HSEsol run on PtSi2P2 (P21/c) finished: volume = 16.2 Å³ per atom
DFT (r2SCAN) run on olivine Mn₂GeO₄ finished: formation energy = -1.90 eV per atom
r2SCAN+rVV10 run on Na2Co2S2Cl (I4/mmm) finished: density = 3.49 g/cm³, cohesive energy = 3.83 eV/atom, states at Fermi level = 0.233 per eV per atom
r2SCAN+rVV10 run on HgMnBr4 (R-3m) finished: density = 5.68 g/cm³, energy above competing phases = 17 meV/atom, cohesive energy = 2.55 eV/atom
hybrid DFT (HSE06) run on Ba3Tm2S6 (R-3c) (remark: 4f moments left out) finished: net magnetic moment = 0.00 μB per atom
r2SCAN+rVV10 with independent particles and HSE06's gap run on Cs₂KAuF₆ (P4/mmm, no. 123), gap: HSE06, wavelength: 589, thickness: 500 finished: electronic permittivity by independent particles = 2.45
DFT (r2SCAN) run on ZrTi2N (Cmmm) finished: density = 5.51 g/cm³, energy above competing phases = -14 meV/atom, cohesive energy = 6.07 eV/atom, states at Fermi level = 0.37 per eV per atom
DFT (r2SCAN) run on Li4Pd (I4/m) finished: formation energy = -0.21 eV per atom
DFT (r2SCAN) run on Li₂Cu₅S₅ (P3m1, no. 156) finished: formation energy = -0.56 eV per atom
DFT (r2SCAN) run on Mn₃Al₈O₁₈ (R3̄, no. 148) finished: formation energy = -2.86 eV per atom
DFT (PBE) run on Cs3AuSe (Cmcm) finished: density = 4.15 g/cm³, energy above competing phases = 47 meV/atom, cohesive energy = 2.29 eV/atom
r2SCAN+rVV10 run on Cs₂AgTaS₄ (Fddd, no. 70) finished: net magnetic moment = 0.00 μB per atom